Calculated properties

Mn3Pt2 (space group P4/mmm), -2% uniaxial strain along [100] by DFT-r2SCAN (remark: not the ground state; doubtful) -> lowest optical-branch frequency at the BZ center (negative for an imaginary mode) 50.44 cm^-1